With r²SCAN, we obtain for Ag1 Ba1 Ca1 F7 (space group P21/c, #14) an elastic constant C44 of 25.1 GPa, an elastic constant C55 of 19.5 GPa, an elastic constant C66 of 25.9 GPa, an elastic constant C15 of 2.1 GPa, an elastic constant C25 of -7.9 GPa and an elastic constant C35 of 2.7 GPa.
With r²SCAN, we obtain for Ca2 Ge1 Pd6 (space group C2/m, #12) an elastic constant C46 of -3.6 GPa.
Calculations on C1 Ca2 Ni6 Si1 (space group R-3m, #166) with r²SCAN yield an elastic constant C11 of 202 GPa, an elastic constant C12 of 90.4 GPa, an elastic constant C13 of 116 GPa, an elastic constant C33 of 200 GPa, an elastic constant C44 of 69.5 GPa and an elastic constant C14 of -16.2 GPa.
With r²SCAN, we obtain for ScMgRhGa (space group F-43m) an elastic constant C11 of 131 GPa, an elastic constant C12 of 92.0 GPa and an elastic constant C44 of 63.9 GPa.
With r2SCAN+U, we obtain for Ca2TaMoO6 (space group P21/m) an elastic constant C11 of 261 GPa, an elastic constant C12 of 91.3 GPa, an elastic constant C13 of 147 GPa, an elastic constant C22 of 318 GPa, an elastic constant C23 of 97.9 GPa and an elastic constant C33 of 295 GPa.
With r²SCAN, we obtain for Y5CuAl4 (space group P4/mmm) an elastic constant C11 of 90.7 GPa, an elastic constant C12 of 48.4 GPa, an elastic constant C13 of 62.0 GPa, an elastic constant C33 of 78.1 GPa, an elastic constant C44 of 60.3 GPa and an elastic constant C66 of 61.7 GPa.
With r²SCAN, we obtain for S2 Sc4 Zn1 (space group Cmcm, #63) an elastic constant C11 of 152 GPa, an elastic constant C12 of 72.3 GPa, an elastic constant C13 of 43.2 GPa, an elastic constant C22 of 128 GPa, an elastic constant C23 of 58.6 GPa and an elastic constant C33 of 163 GPa.
Calculations on N1 O1 Sc2 (space group C2/c, #15) with r²SCAN yield an elastic constant C11 of 394 GPa, an elastic constant C12 of 115 GPa, an elastic constant C13 of 95.2 GPa, an elastic constant C22 of 400 GPa, an elastic constant C23 of 94.2 GPa and an elastic constant C33 of 401 GPa.
Calculations on Ba1 Bi2 In1 (space group P4/mmm, #123) with r2SCAN+rVV10 yield an elastic constant C11 of 61.3 GPa, an elastic constant C12 of 30.0 GPa, an elastic constant C13 of 28.1 GPa, an elastic constant C33 of 60.7 GPa, an elastic constant C44 of 25.2 GPa and an elastic constant C66 of 24.4 GPa.
Calculations on Ca1 Ga1 Rh1 (space group P4/nmm, #129) with r²SCAN yield an elastic constant C11 of 125 GPa, an elastic constant C12 of 47.9 GPa, an elastic constant C13 of 32.9 GPa, an elastic constant C33 of 76.8 GPa, an elastic constant C44 of 29.8 GPa and an elastic constant C66 of 58.9 GPa.
With r²SCAN, we obtain for Bi2 O4 Zn1 (space group C2/m, #12) an elastic constant C44 of 29.1 GPa, an elastic constant C55 of 47.9 GPa, an elastic constant C66 of 14.9 GPa, an elastic constant C15 of 2.1 GPa, an elastic constant C25 of 5.6 GPa and an elastic constant C35 of -16.3 GPa.
With r²SCAN, we obtain for Al1 Ge1 Pt2 Sr1 (space group P4/nmm, #129) an elastic constant C11 of 145 GPa, an elastic constant C12 of 68.7 GPa, an elastic constant C13 of 94.4 GPa, an elastic constant C33 of 146 GPa, an elastic constant C44 of 49.9 GPa and an elastic constant C66 of 6.4 GPa.